DFT results

- PtS2, sheet, two layers, parallel, S over a deeper S: r2SCAN+D3(BJ)+SOC binding energy of the two layers 0.387 J/m²
- SnPbSi2CGe3 (space group Pmm2), 1 + 1 superlattice: MACE-MPA-0 (machine-learned potential) shear modulus (Hill average) 10.12 GPa, Young's modulus (Hill average) 28.29 GPa, highest zone-centre vibration of the computed cell 579.7 cm⁻¹, Poisson's ratio (Hill average) 0.398, longitudinal speed of sound in a polycrystal 3.228 km/s, transverse speed of sound in a polycrystal 1.329 km/s
- BiLiO3 (space group R-3c): PW91 (remark: doubtful) hole mass (harmonic mean over directions) 3.081 m_e
- GaIn3Te2S2 (space group P3m1): r2SCAN+D3(BJ) hole mass (harmonic mean over directions) 0.386 m_e
- Sr2MnWO6 (space group Fm-3m): PBEsol net moment 0.33 μB/atom
- PdPtTe2Se2 (space group P2), SL with (m, n) = (2, 2): PBE density of states within about 0.4 eV of the Fermi level 0.409 states/eV per atom
- MoTaZr (space group Cmme), SL with (m, n) = (2, 2): PBE density 10.87 g/cm³, mean distance to the nearest neighbour 2.684 Å, lattice constant a 4.928 Å, lattice constant b 13.64 Å, lattice constant c 6.697 Å, mean distance from Ta to its 14 nearest neighbours 3.103 Å
- Co2WMoTa4 (space group P4/mmm), SL with (m, n) = (1, 1): PBE volume 15.8 Å³/atom
- BeSiCS, sheet, two layers, turned 180°, S over S: PBE+D3(BJ) (remark: doubtful) work function 4.89 eV
- InSe, sheet, two layers, turned 180°, Se over Se: PBE+D3 ionization energy 5.72 eV
- In2Al4As4BiP (space group P3m1), SL with (m, n) = (1, 1): PBEsol volume 25.3 Å³/atom
- GeSb2Se4, ultrathin sheet, 180°-twisted bilayer with Se directly above non-interfacial Se: LDA (remark: doubtful) work function 4.60 eV